DFT results

Crystal; Symmetry; Case; observed; Method; Formation energy from the elements [eV atom⁻¹]
Sn₃Ga₂Cs₂O₁₀; No. 12; -; -; DFT (r2SCAN); -1.89
RhFe₂B; No. 63; -; -; DFT (r2SCAN); -0.08
ScFeZn₄O₇; No. 160; -; -; r2SCAN+U; -2.12
Au₃K₂CsS₃; No. 63; -; -; r2SCAN+rVV10; -0.85
Ba2SrSnN; R-3m; -; -; r2SCAN+rVV10; -0.79
BeCsPO₄; No. 164; -; -; DFT (r2SCAN); -2.67
Ni₄YbB; No. 191; -; -; DFT (r2SCAN); -0.39
MoCrCCl₂; No. 10; -; -; r2SCAN+rVV10; -0.76
BiCaF₇; No. 4; -; -; DFT (r2SCAN); -2.74
WSe₃Br₆; No. 2; -; -; r2SCAN+rVV10; -0.36
Ruddlesden–Popper V₂Sr₃O₇; -; -; -; r2SCAN+U; -2.98
MgTi₂O₁₀P₂; No. 14; -; -; DFT (r2SCAN); -2.93
AlSr₂AsO₆; No. 225; -; -; DFT (r2SCAN); -2.69
EuLiP; No. 194; -; -; DFT (r2SCAN); -1.17
AgCuCoF6; Pc; -; -; r2SCAN+U; -1.82
HgSe; I4; -; HgSe (α, F-43m): formation enthalpy -58 kJ/mol (298 K, average of high-temperature measurements, third law vapour pressure); DFT (r2SCAN); -0.18
Be₂CuPd; No. 225; -; -; DFT (r2SCAN); -0.32
(C₂H₈N)₂(Br₂)Br₂; No. 55; -; -; r2SCAN+D4; -0.30
MgEu₂Cl₆; No. 147; -; -; DFT (r2SCAN); -2.51
InAgSr₂; No. 225; -; -; DFT (r2SCAN); -0.36
CoLaBa₂O; No. 12; -; -; DFT (r2SCAN); -1.01
β-Co₂As₂O₇; -; -; -; r2SCAN+U; -1.42
Cr₂MoC₂; No. 63; non-spin-polarized; -; DFT (r2SCAN); 0.11
Mg₃Sb₂; No. 164; -; formation enthalpy -313 kJ/mol (trigonal, 298 K); DFT-PBE; -0.38